Calculations on an O atom (bonded to 2 In and 2 Zn; 2.70 Å from the defect) at an O vacancy holding one H (charge +1; as H on metal; the missing O was bonded to 1 In and 3 Zn; nearest metals Zn at 1.9 Å, In at 1.9 Å, Zn at 2.0 Å, Zn at 3.1 Å and Zn at 3.2 Å) in amorphous InGaZnO4 of low density (4.75 g/cm³) with LAK on r2SCAN geometries (remark: such values missed their lab check; a learned potential made the glass) yield a ¹⁷O NMR quadrupolar coupling parameter C_Q of -2.48 MHz.